HSE06-D3//r2SCAN+rVV10 gives Te(iPr)2 adsorbed on hydroxylated α-Al2O3(0001), with 15.3 bridging OH per nm² (coverage 0.73 per nm², intact) (remark: not checked against measurements) an E_slab+ads − E_slab − E_ads,free of -0.91 eV.